DFT results

Q: What does mTASK give for Li2MnBr4 (No. 65)?
A: The largest spin moment on one atom is 4.675 μB.

Q: What does PBEsol give for a neutral missing Cd atom (v_Cd) (site 1 of 6) in ordered CdSe0.5Te0.5 (No. 25) (24-atom simulation cell)?
A: The largest spin moment on one atom is 0.046 μB.

Task: estimate the HSE06 result for Fr2CuF6 (No. 225).
Answer: largest spin moment on one atom 0.524 μB

Task: estimate the HISS result for the (001) face of NdSF (No. 129) (t_film = 6.8 Å).
Answer: largest spin moment on one atom 2.935 μB

In the lab, DyVO4 (I41/amd) shows an ordered moment of 9 μB (for Dy, 1.85 K).
Q: What does r2SCAN give for zircon-type DyVO4?
A: The largest spin moment on one atom is 4.919 μB.

Q: What does HISS give for GdSeO3Cl (No. 62)?
A: The largest spin moment on one atom is 6.918 μB.

Task: estimate the OFR2 result for Rh2Pd13 (No. 2) (remark: doubtful: a missing or small moment may come from starting with too little spin, or none).
Answer: largest spin moment on one atom 0.000 μB

Q: What does PBEsol give for the (001) surface of CsVSe2 (C2/c) (8.0 Å film)?
A: The largest spin moment on one atom is 1.423 μB.

Q: What does LDA give for the (001) face of gamma-MnO2 (No. 12) (t_film = 15.0 Å) (remark: not the ground state)?
A: The largest spin moment on one atom is 2.959 μB.

Task: estimate the PBEsol result for the (11-20) face of NiPtO3 (No. 148) (t_film = 5.1 Å) (remark: not the ground state).
Answer: largest spin moment on one atom 0.458 μB

Q: What does HSE06 give for TaIrCo4 (No. 216)?
A: The largest spin moment on one atom is 2.143 μB.

Q: What does PBEsol give for Fe2ZrO5 (No. 63)?
A: The largest spin moment on one atom is 3.700 μB.

Q: What does r2SCAN give for Hf5MnFe4 (No. 123) (remark: doubtful)?
A: The largest spin moment on one atom is 0.992 μB.

Q: What does r2SCAN give for Cs2KMoBr3Cl3 (No. 42)?
A: The largest spin moment on one atom is 2.506 μB.

Task: estimate the PBEsol+SOC result for UPd2S4 (No. 15) (remark: doubtful: the moment doesn't fit the electron count, so bands are partly filled on this k-mesh).
Answer: largest spin moment on one atom 1.482 μB and largest orbital moment on one atom, in size 2.346 μB

Q: What does HISS give for the (11-20) face of SrFeO6I (No. 149) (t_film = 7.8 Å) (remark: not the ground state)?
A: The largest spin moment on one atom is 3.061 μB.